DFT results

Sc4O (Cmce, #64), (110) facet / DFT-r2SCAN / surface energy 1.38 J/m²
RhOsHf2 (Fm-3m, #225), (111) facet / DFT-r2SCAN / surface energy 2.19 J/m²
Ag2MgTe2 (P-3m1), (01-13) surface / r2SCAN+rVV10 / surface energy 0.56 J/m²
InGe2SbTe5 (P3m1), (01-13) surface / r2SCAN+rVV10 / surface energy 0.38 J/m²